Computed values

formula & functional & density of states within about 0.2 eV of the Fermi level [states/eV per atom] & mean Fermi velocity [10⁵ m/s] & shear modulus (Hill average) [GPa] & Young's modulus (Hill average) [GPa] & elastic constant C11 [GPa] & elastic constant C12 [GPa] \\
\hline
L12 Pt$_3$Ge & HISS & 0.259 & 4.428 & 56.69 & 157.9 & 301.1 & 217.9 \\